Computed values

alpha-quartz GeO2 (space group P3121), Rh on Ge's site
functional: HSE06 hybrid DFT
remark: the carriers may be the host's own; a charge may not be stable
highest thermodynamically stable charge state: 4 e

amorphous In-Ga mixed oxide with a molar In-to-Ga ratio of 1:1, O atom (bonded to 2 In and 1 Ga; 3.00 Å from the defect) at interstitial H (charge -1; as H on metal; nearest metals Ga at 1.7 Å, In at 1.8 Å, Ga at 2.7 Å, In at 3.1 Å and Ga at 3.3 Å)
functional: r2SCAN meta-GGA
remark: not checked against measurements; a learned potential made the glass; usually not the lowest form at this charge; includes a lasting rearrangement of the glass; without the cell's charged background, about 0.2 eV higher per unit of positive charge; with the core hole its sign may differ
initial-state O 1s binding energy relative to the average for oxygen in the defect-free film: 0.18 eV
initial-state contribution to the O 1s binding energy shift, referenced to the same atom with no defect present: 0.52 eV

single Ru adatom on monolayer WS2 under 1.5% of biaxial tension
functional: r²SCAN+rVV10
remark: this method missed its lab check on metal adatoms
E_ad, free-atom reference (negative for exothermic adsorption): -2.602 eV

Cl loss from adsorbed SiCl4 to give SiCl3* and Cl* on the Co/Si termination of CoSi(100) after preadsorption of 3.4 CH2CHCH2/nm², 1.17 nm² of surface per periodic cell
functional: harmonic transition-state theory on rev-vdW-DF2
remark: this method missed its lab check on clean surfaces' barriers; the layer rearranges into a higher form than its reference, and a lower one may exist; may be too fast, as any rise to the separated fragments isn't counted
base-10 logarithm of the forward reaction rate constant in s⁻¹ at 200 °C: 3.0
base-10 logarithm of the forward reaction rate constant in s⁻¹ at 300 °C: 4.7
base-10 logarithm of the forward reaction rate constant in s⁻¹ at 400 °C: 5.9
log10 of the reactive sticking coefficient at 300 °C, neglecting site blocking by the layer: -8.2